Simulation summary

r2SCAN run on Co2Zn2Si (space group P-3m1) finished: near-Fermi-level density of states (DOS, window half-width ≈ 0.2 eV) = 0.527 states/eV per atom, orientationally averaged unscreened plasma frequency = 4.650 eV, intraband plasma frequency ω_p (E ∥ ab) = 5.242 eV, Drude plasma energy ħω_p along the c axis = 3.147 eV, orientationally averaged ρλ figure of merit = 12.34 10⁻¹⁶ Ω m², resistivity–mean free path product in the basal plane = 10.04 10⁻¹⁶ Ω m²
r2SCAN run on Pb5CdS6 (space group C2/m) finished: computed electronic band gap = 1.13 eV
LDA run on cadmium thioaluminate (CdAl2S4) (space group R-3m) finished: computed minimum direct energy gap = 1.292 eV [expt.: CdAl2S4 (tetragonal, I-4): band gap 4.2 eV (approximate)]
HSE06 run on HfTiSe2Te2 (space group P3m1) (remark: doubtful: it includes the strain energy of another functional's geometry) finished: formation energy = -1.14 eV per atom
PBEsol run on BaSrAu2Ga2Sn4 (space group Amm2) finished: lowest q = 0 optical phonon frequency ν_opt (minus sign if imaginary) = 46.63 cm^-1
r2SCAN run on Cs2Li4BrCl5 (space group I-42m) finished: volume = 26.1 Å³/atom
PBEsol run on strontium telluride (SrTe) (space group R3m) finished: volume = 36.4 Å³/atom
r2SCAN run on Nb2Ga (space group I4/mmm) finished: near-Fermi-level density of states (DOS, window half-width ≈ 0.2 eV) = 0.931 states/eV per atom, average Fermi velocity = 2.819 10⁵ m/s, orientationally averaged unscreened plasma frequency = 3.778 eV, intraband plasma frequency ω_p (E ∥ ab) = 3.486 eV, Drude plasma energy ħω_p along the c axis = 4.304 eV, orientationally averaged ρλ figure of merit = 11.19 10⁻¹⁶ Ω m²
MACE-MPA-0 (machine-learned potential) run on Hf2Ge (space group I4/mcm) finished: formation energy = -0.65 eV per atom
HSE06+D3 run on CaMgSbCl (space group R-3m), on the lattice of CaMgAsCl (remark: without LO-TO splitting) finished: top zone-centre optical mode = 309 cm^-1
PET-OMat-S (machine-learned potential) run on Cr4NiGaS8 (space group F-43m) finished: volume = 17.3 Å³/atom
PET-OMat-S (machine-learned potential) run on VMn2Ga (space group P4/mmm) finished: highest phonon frequency at q = 0 for the cell used in the calculation = 315.1 cm^-1
mBEEF run on GdGa3O6 (space group C2/m) finished: max. atomic spin moment m_s = 6.821 μB
PET-MAD-S 1.6 (machine-learned potential) run on stannite Cu2ZnGeTe4, -1.5% uniaxial strain along [100] finished: volume = 27.2 Å³/atom
PBEsol run on L12 Pt3Cd, +1.6% biaxial strain in the (001) plane (remark: without LO-TO splitting) finished: top zone-centre optical mode = 192 cm^-1
PBEsol run on KAg2PSe4 (space group I-42m) (remark: doubtful) finished: average high-frequency dielectric constant = 7.987, mean long-wavelength refractive index = 2.826